Simulation summary

PBEsol run on PtAgCu₂ [P4/mmm, No. 123] finished: D(E) averaged from about 0.2 eV below to about 0.2 eV above EF = 0.287 states/eV per atom
PBE run on Ge₇Si₅ [P3m1, No. 156], ε_biax = +3% in the (101̄0) plane finished: average volume per atom = 23.4 Å3/atom
HSE06 run on CdMgSSe [P3m1, No. 156] finished: calculated bandgap = 2.33 eV
PBE+D3(BJ) run on InAg₃O₂ [R3̄m, No. 166] finished: average volume per atom = 19.0 Å3/atom